Calculated properties

* AlSnAsO6 (P312): DFT-r2SCAN volume 9.8 Å3/atom
* ZrGeSb (P4/nmm): r2SCAN+rVV10 volume 21.0 Å3/atom
* YOs3B2 (P6/mmm): DFT-PBEsol magnetic moment per atom 0.00 μB/atom
* LiHf2N3 (C2/m): optB86b-vdW volume 11.3 Å3/atom
* Mg4As2N (I4/mmm): DFT-r2SCAN mass density 3.68 g/cm^3, energy relative to competing phases 110 meV atom⁻¹, atomisation energy per atom 3.20 eV atom⁻¹, electronic density of states at the Fermi level N(EF) 0.51 per eV per atom
* Na5Li2Hg (P4/nmm): r2SCAN, from the optical spectrum free-carrier plasma frequency ωp 5.25 eV
* monoclinic copper(II) fluoride: r2SCAN+rVV10 bulk modulus K 90 GPa
* Rb2Ag3BH4 (P3): r2SCAN+rVV10 energy width ΔE of the transparent range above the lowest plasmon resonance 0.28 eV, energy width of the hyperbolic regime 1.91 eV, chroma C* 17, CIELAB L* 85, a* (redness/greenness) -6, b* (yellowness/blueness) 16
* scheelite-type holmium chromate: DFT-r2SCAN enthalpy of formation -2.85 eV atom⁻¹
* CdPdIr2O6 (Cmmm): DFT-r2SCAN enthalpy of formation -0.92 eV atom⁻¹
* BaBiS2F (P21/m): r2SCAN+rVV10 (remark: without LO-TO splitting) highest Γ-point phonon frequency 369 cm^-1
* Cs2TlBiI6 (R-3): r2SCAN+rVV10 mass density 4.96 g/cm^3, energy relative to competing phases 28 meV atom⁻¹, atomisation energy per atom 2.59 eV atom⁻¹